We ran RPBE//rev-vdW-DF2 on scission of surface-bound Ru(CO)5 into surface-bound Ru(CO)4 and CO on Ru(0001) predosed with H to 10.1 atoms/nm² (slab area 1.59 × 10⁻¹⁴ cm² per cell) (remark: the search may have missed a lower arrangement of the layer) and found that its apparent activation energy relative to the gas-phase reactant is -1.63 eV and its transition-state destabilisation relative to the clean surface, both energies referenced to the gas (positive = less stable) is 0.61 eV.
When MoOCl4(a) → MoOCl3(a) + Cl(a) on the Mo(110) surface with a preadsorbed chlorine density of 8.0 atoms/nm² (slab area 1.12 × 10⁻¹⁴ cm² per cell) is calculated with r2SCAN+rVV10//rev-vdW-DF2 (remark: the same calculation in rev-vdW-DF2 missed its lab check on clean surfaces' barriers; the layer rearranges into a higher form than its reference, and a lower one may exist; any barrier to entering the layer is left out; only an estimate, as no saddle converged), the apparent activation energy relative to the gas-phase reactant is -1.43 eV.